Calculated properties

We ran r2SCAN+rVV10 on AgMg2AlTe4 (I-42m) (at 300 K) and found that its lattice thermal conductivity κL is 2.8 W/m·K, its lattice thermal conductivity without isotope scattering is 2.8 W/m·K, its polycrystalline lattice thermal conductivity (100 nm grain size) is 1.5 W/m·K, its lattice thermal diffusivity is 2.3 mm²/s, its CV per unit volume is 1.23 MJ/(m³ K) and its specific-heat-weighted anharmonic phonon linewidth in percent of frequency is 1.5.
When orthorhombic Na2Pd3O4 (No. 71) (at 300 K) is calculated with DFT (r2SCAN), the lattice contribution to the thermal conductivity parallel to a is 32 W/m·K, the b-direction phonon thermal conductivity kph is 22 W/m·K and the lattice thermal conductivity κl in the c direction is 5.1 W/m·K.
When o'-P2O5 (at 600 K) is calculated with r2SCAN+rVV10, the lattice contribution to the thermal conductivity parallel to a is 2.1 W/m·K, the b-direction phonon thermal conductivity kph is 7.1 W/m·K and the lattice thermal conductivity κl in the c direction is 2.9 W/m·K.
We ran DFT (r2SCAN) on monoclinic Mg2ZrO4 (No. 12) (at 300 K) and found that its lattice thermal conductivity κL is 13 W/m·K, its lattice thermal conductivity without isotope scattering is 13 W/m·K, its polycrystalline lattice thermal conductivity (100 nm grain size) is 7.0 W/m·K, its lattice thermal diffusivity is 5.5 mm²/s, its CV per unit volume is 2.39 MJ/(m³ K) and its specific-heat-weighted anharmonic phonon linewidth in percent of frequency is 2.1.